DFT results

1. MgZn3O4 [R-3m]: r2SCAN meta-GGA mean atomic volume 9.6 Å^3/atom